Calculations on SiTe (space group Cmc21) with HSE06 with spin-orbit coupling where it matters, at 300 K yield a density-of-states mass of the electrons in HSE06 of 0.56 mₑ.

Calculations on R-3 CaPdF6(01-12) on Cmc21 Si2N2O(010), fit 2 with r²SCAN+rVV10 with HSE06 band edges yield a valence offset (film less substrate) of -1.58 eV and a conduction offset (film less substrate) of -3.80 eV.

With r²SCAN+rVV10 with HSE06 band edges, we obtain for tetragonal Cu₂HgGeS₄(001)/tetragonal Ga₂AsP(001) [zincblende (100)] a valence offset (film less substrate) of -1.18 eV and a conduction offset (film less substrate) of -1.86 eV.

Calculations on the C49 ZrSi₂(010)/cubic La(100) interface with r²SCAN+rVV10 yield a work of separation of 3.45 J/m², a shortest distance across of 3.07 Å and a contact potential of 2.64 eV.

With r²SCAN+rVV10 with HSE06 band edges, we obtain for cubic Sc₄C₃(110)/cubic InP(110) a valence offset (film less substrate) of 1.76 eV and a conduction offset (film less substrate) of 1.35 eV.

Calculations on monolayer InSe on RuAl(110) with r²SCAN+rVV10 (remark: the sheet didn't stay whole) yield a unrelaxed work of separation of 2.24 J/m², a spacing of 2.23 Å, a work function of the contact of 4.83 eV and a change of vacuum level on adding the sheet of 0.333 eV.

Calculations on α-Co₂Si(100) on a triclinic HfZrO₄(001) [baddeleyite (001)] substrate with r²SCAN+rVV10 with HSE06 band edges (remark: this method failed a lab check: a barrier's change between two metals on one substrate) yield an electron barrier of 1.87 eV and a hole barrier of 3.50 eV.

Calculations on the bct In(110)/CsCl-type VTc(100) interface with r²SCAN+rVV10 yield a work of separation of 3.17 J/m², a shortest distance across of 2.78 Å and a contact potential of 0.130 eV.

With r²SCAN+rVV10, we obtain for the rhombohedral PdCoO₂(011̄2)/hexagonal Sc₂O₂S(0001) interface (remark: this method failed a lab check: work of separation) a work of separation of 1.40 J/m².

Calculations on trigonal HfSe₂(0001)/cubic Si(111) with r²SCAN+rVV10 with HSE06 band edges yield a valence offset (film less substrate) of 0.0529 eV and a conduction offset (film less substrate) of -0.0639 eV.

Calculations on trigonal SiO₂(101̄1)/orthorhombic InI(010), coincidence cell 2 with r²SCAN+rVV10 with HSE06 band edges yield a valence offset (film less substrate) of -4.70 eV and a conduction offset (film less substrate) of 1.75 eV.

Calculations on Pm-3m YMg(111) on P-3m1 SrZn2P2(0001) with r²SCAN+rVV10 (remark: this method failed a lab check: work of separation) yield a work of separation of 2.19 J/m².